DFT results

1. HZO (space group Pc), nearest-neighbor La_Zr–W_Hf pair, polar orthorhombic phase, Hf and Zr in alternate (001) planes, charge -1, spin 1, about C1 symmetry, nucleus: O with 1 W at 2.06 Å, 2 Zr at 2.14 to 2.25 Å and 1 Hf at 2.26 Å, 2.06 Å from the atom with the most spin: r²SCAN on HSE06 geometries ¹⁷O quadrupolar coupling constant C_Q -2.71 MHz, spin density integrated over the atom's Voronoi cell 0.071 electrons
2. α-Al2O3 (space group R-3c), Os on Al's site, charge +2, spin 3/2, about C3 symmetry, nucleus: O with 3 Al at 1.92 to 2.11 Å and 1 Os at 1.96 Å, 1.96 Å from the atom with the most spin, mean of 3 alike: HSE (remark: the sign means little, as η is near 1) ¹⁷O quadrupolar coupling constant C_Q -3.41 MHz, EFG asymmetry (V_xx − V_yy)/V_zz 0.91
3. monoclinic HfO2 (space group P21/c), C on O's site next to Nb on Hf's site, charge -2, spin 1/2, on the O site with 4 Hf at a mean 2.20 Å, about C1 symmetry, nucleus: O with 3 Hf at 2.12 to 2.14 Å and 1 Nb at 2.36 Å, 2.36 Å from the atom with the most spin: r²SCAN on HSE06 geometries ¹⁷O quadrupolar coupling constant C_Q -0.60 MHz, spin density integrated over the atom's Voronoi cell 0.017 electrons